Calculated properties

a shorted capacitor of wurtzite GaN (0001) between N-ended HfN(111) electrodes, 8 cation planes thick, rock-salt HfN strained to fit the film, abrupt single-domain model
functional: r2SCAN+rVV10
remark: not checked against measurements
mean out-of-plane polar cation–anion displacement δ_z in the bulk crystal: 0.64 Å

orthorhombic (Pca2_1) Hf0.5Zr0.5O2(001) ferroelectric capacitor with W(110) electrodes at zero bias, 8 cation planes thick, ordered alloy, bcc W strained to fit the film, single domain, polarization counted from cubic fluorite, with Si in place of all the outermost cations at its top interface, polarized away from the top interface
functional: r2SCAN+rVV10
remark: not checked against measurements
mean out-of-plane polar cation–anion displacement δ_z in the bulk crystal: 0.29 Å

SrIrO3(001)/wz-AlN(0001)/SrIrO3(001) heterostructure in short circuit with SrO electrode termination at both interfaces, 8-cation-plane slab, perovskite SrIrO3 (cubic phase) strained in plane to fit the ferroelectric, abrupt interfaces, no domain walls
functional: r2SCAN+rVV10
remark: not checked against measurements
mean out-of-plane polar cation–anion displacement δ_z in the bulk crystal: 0.59 Å

shorted metal-ferroelectric-metal structure of Pca2_1 Hf0.5Zr0.5O2(001) with Nb-terminated NbN(111) as top and bottom electrodes, film thickness 8 cation planes, ordered cation arrangement, misfit strain taken up by rock-salt NbN, sharp interfaces, no domain walls, P measured from cubic fluorite
functional: r2SCAN+rVV10
remark: not checked against measurements
mean out-of-plane polar cation–anion displacement δ_z in the bulk crystal: 0.29 Å

Pt(111)/w-AlN(0001)/Pt(111) capacitor in short circuit, thickness = 12 cation planes, misfit strain applied to the fcc Pt electrodes, abrupt interfaces and a single domain assumed
functional: r2SCAN+rVV10
remark: not checked against measurements
mean out-of-plane polar cation–anion displacement δ_z in the bulk crystal: 0.59 Å

short-circuited capacitor of tetragonal P4mm BaTiO3(001) with TiN(001) electrodes, 16 cation planes thick, ending in TiO2 below and BaO above, rock-salt TiN strained to fit the film, abrupt single-domain model, polarized toward the top interface
functional: r2SCAN+rVV10
remark: not checked against measurements
mean out-of-plane polar cation–anion displacement δ_z in the bulk crystal: 0.14 Å

Pca2_1 Hf0.5Zr0.5O2(001) ferroelectric capacitor with Mo(001) electrodes under short-circuit boundary conditions, thickness 8 cation planes, chemically ordered alloy, bcc-Mo strained in plane to the ferroelectric, atomically sharp interfaces, monodomain, polarization with respect to the cubic fluorite phase
functional: r2SCAN+rVV10
remark: not checked against measurements
mean out-of-plane polar cation–anion displacement δ_z in the bulk crystal: 0.29 Å

orthorhombic (Pca2_1) ZrO2(001) ferroelectric capacitor with Al(111) electrodes at zero bias, single-domain film of 8 cation layers, sharp interfaces, fcc Al electrodes strained to the film lattice, P relative to cubic fluorite
functional: r2SCAN+rVV10
remark: not checked against measurements
mean out-of-plane polar cation–anion displacement δ_z in the bulk crystal: 0.29 Å

a shorted capacitor of wurtzite Al0.67Sc0.33N (0001) on Pt(111) and under Ti-ended TiN(111), 8 cation planes thick, ordered alloy with zigzag chains of the rarer cation, fcc Pt and rock-salt TiN strained to fit the film, abrupt single-domain model, polarized toward the top interface
functional: r2SCAN+rVV10
remark: not checked against measurements
mean out-of-plane polar cation–anion displacement δ_z in the bulk crystal: 0.50 Å

polar tetragonal (P4mm) KNbO3(001) slab between the (001) faces of two short-circuited silver electrodes, 17 cation planes thick, ending in NbO2, fcc Ag strained to fit the film, abrupt single-domain model, polarity named as it started
functional: r2SCAN+rVV10
remark: not checked against measurements
mean out-of-plane polar cation–anion displacement δ_z in the bulk crystal: 0.14 Å

a shorted capacitor of wurtzite GaN (0001) between Co(0001) electrodes, 8 cation planes thick, hcp Co strained to fit the film, abrupt single-domain model
functional: r2SCAN+rVV10
remark: not checked against measurements
mean out-of-plane polar cation–anion displacement δ_z in the bulk crystal: 0.64 Å

shorted metal-ferroelectric-metal structure of Pca2_1 Hf0.5Zr0.5O2(001) with C-terminated TiC(111) as top and bottom electrodes, 8 cation planes thick, ordered alloy, rock-salt TiC strained to fit the film, single domain, polarization counted from cubic fluorite
functional: r2SCAN+rVV10
remark: not checked against measurements
mean out-of-plane polar cation–anion displacement δ_z in the bulk crystal: 0.29 Å

shorted metal-ferroelectric-metal structure of Pca2_1 Hf0.5Zr0.5O2(001) with Ti-terminated TiN(111) as top and bottom electrodes, 4 cation planes thick, ordered alloy, rock-salt TiN strained to fit the film, abrupt single-domain model, polarization counted from cubic fluorite, polarity named as it started
functional: r2SCAN+rVV10
remark: not checked against measurements
mean out-of-plane polar cation–anion displacement δ_z in the bulk crystal: 0.29 Å

a shorted capacitor of polar (Pca21) Hf0.5Zr0.5O2 (111) between Pt(111) electrodes, 4 cation planes thick, ordered alloy, fcc Pt strained to fit the film, abrupt single-domain model, polarization counted from cubic fluorite
functional: r2SCAN+rVV10
remark: not checked against measurements
mean out-of-plane polar cation–anion displacement δ_z in the bulk crystal: 0.17 Å